Calculations on a neutral Cu antisite on the Ag site (12-fold site) in AgCu2 [C2/m] (36-atom cell) with r2SCAN yield a mean outward shift of the defect site's first shell of neighbours of -0.035 Å and a largest shift of a host atom of 0.067 Å. Calculations on a two-dimensional crystal of ScSe2 [P-1] (3 layers) with r²SCAN+D3(BJ) yield an ionization potential of 6.25 eV. With r²SCAN+D3(BJ), we obtain for a two-dimensional crystal of Hf3VTe8 [R-3m] (2 layers) a work function of 5.24 eV. Calculations on the (110) surface plane of Zr3TaSi2 [Fmm2] (6.8 Å film) with r2SCAN yield a mean distance to the nearest neighbour of 2.689 Å, a distance between the film's outermost nuclei of 5.546 Å and a shortest distance between two atoms of 2.575 Å. Calculations on Sr3Al3SiGeNbO14 [P3] with r2SCAN yield a volume of 13.0 Å³ per atom. Calculations on HfCrP [P-62m] with MACE-MPA-0 (machine-learned potential) yield an elastic constant C44 of 124.7 GPa, a Poisson's ratio (Hill average) of 0.297, a longitudinal speed of sound in a polycrystal of 5.578 km/s, a transverse speed of sound in a polycrystal of 2.997 km/s and an elastic Debye temperature of 410.8 K. Calculations on Sc6Bi3TeS2 [C2/m] with r2SCAN yield a density of 6.433 g/cm³, a mean distance to the nearest neighbour of 2.750 Å, a lattice constant a of 6.972 Å, a lattice constant b of 12.05 Å, a lattice constant c of 7.084 Å and a β of the conventional cell of 109.2 °. With r2SCAN, we obtain for K substituting for Sr in Sr6TiO8 [Fm-3m] (1 in 12) a substitution energy of 4.51 eV. Calculations on a neutral Ba monovacancy in Ba2CaMg3 [P4/mmm] (24-atom cell, from the pure elements) with HSE06 (remark: doubtful: it includes the strain energy of another functional's geometry) yield a formation energy of 1.38 eV. Calculations on MoZn3 [P6_3/mmc] with optB86b-vdW (remark: doubtful: it includes the strain energy of another functional's geometry) yield a formation energy of 0.02 eV per atom. Calculations on the (001) surface of Ta3Al2C [P4132] (3.5 Å film) with WC (remark: doubtful: it includes the strain energy of another functional's geometry) yield a surface energy of 3.03 J/m². Calculations on Mn6Fe6CoNi2 [Cm] with PBEsol (remark: doubtful) yield a density of states within about 0.4 eV of the Fermi level of 1.395 states/eV per atom, a spin polarisation near the Fermi level of -3.52 %, a largest spin moment on one atom of 1.118 μB and an energy of mixing from Mn2Fe2Ni and Mn2Fe2Co in the R3m structure of 0.111 meV/atom. Calculations on the (110) surface plane of L21 TiNi2Ga (6.2 Å film) with PBEsol yield a work function of 4.28 eV. With r²SCAN+rVV10, we obtain for a neutral Ge monovacancy (site 2 of 2) in TiGe3O8 [P2/m] (48-atom cell) (remark: doubtful) a calculated widest gap near the Fermi level of 1.217 eV. With MACE-MPA-0 (machine-learned potential), we obtain for NiAuSnSb [P3m1] a volume of 20.7 Å³ per atom. With rMS-RPBEl, we obtain for Al substituting for Ge in La4GeTe3 [Cmmm] (1 in 4) (remark: doubtful: it includes the strain energy of another functional's geometry) a substitution energy of 1.82 eV.